Calculations on negative charge carriers (e⁻) in Cu2BeGeTe4 (I-4, No. 82) with HSE06 + SOC yield a S (300 K, doping 1e+18 cm⁻³) of -378 uV/K, a S (300 K, doping 1e+19 cm⁻³) of -192 uV/K, a S (300 K, doping 1e+20 cm⁻³) of -77 uV/K and a S (300 K, doping 1e+21 cm⁻³) of -29 uV/K.